Computed values

We ran PBEsol on a single Co adatom at a close-packed step of Rh(100) and found that its closest Rh contact distance at the base of the step is 2.41 Å, its q_Bader at the step foot is 0.32 e and its unsigned Hirshfeld atomic spin moment at the foot of the step is 2.06 Bohr magnetons.